DFT results

- Ag2ClF2 in Fddd: r²SCAN electronic density of states near the Fermi level (within about 0.4 eV) 0.495 states/eV per atom
- Al3Ni4Hf in R-3m, Cd_{Al} (8-fold site), 1 in 12: SOGGA electronic density of states near the Fermi level (within about 0.4 eV) 0.501 states/eV per atom
- Ga3Zn4Ca2Si in P-4m2, Ag_{Zn} (site 3 of 3), 1 in 12: r2SCAN+SOC (remark: doubtful) electronic density of states near the Fermi level (within about 0.4 eV) 0.288 states/eV per atom
- CuAg2SiS4 in I-4, Cu_{Si}×, 32-atom cell: LDA (remark: doubtful: the average over energy may be far from the value at the Fermi level itself, and can even change the other way) electronic density of states near the Fermi level (within about 0.4 eV) 0.575 states/eV per atom
- LaRuIn in P31m, neutral In-on-Ru antisite (next to 6 In and 3 La), 27-atom cell: GGA-PBEsol electronic density of states near the Fermi level (within about 0.4 eV) 0.702 states/eV per atom
- In2Ti5N3 in R-3m, Ga_{In}, 1 in 8: r2SCAN+D3(BJ) electronic density of states near the Fermi level (within about 0.4 eV) 0.488 states/eV per atom
- Al8CuPtIr2 in P422: GGA-PBEsol electronic density of states near the Fermi level (within about 0.4 eV) 0.436 states/eV per atom
- Ag5Pt7 in Pmm2: HSE06 electronic density of states near the Fermi level (within about 0.4 eV) 0.500 states/eV per atom